First-principles data

compound & symmetry & theory & absorption cross section per particle volume (C$_{abs}$/V) for a small sphere immersed in water, 400 to 700 nm [μm²/μm³] & absorption cross section per particle volume (C$_{abs}$/V) for a small sphere immersed in water, 700 to 1350 nm [μm²/μm³] \\
\hline
Ba2CuGa7 & P-4m2 & DFT-r2SCAN & 13 & 5.8 \\
Y$_3$TiPt$_{12}$ & P4/mmm, no. 123 & DFT-r2SCAN & 8.1 & 3.3 \\
SrAu$_2$Sb$_2$ & P4/nmm, no. 129 & r2SCAN+rVV10 & 16 & 7.1 \\
Co$_4$Ni & Immm, no. 71 & DFT-r2SCAN & 14 & 3.5 \\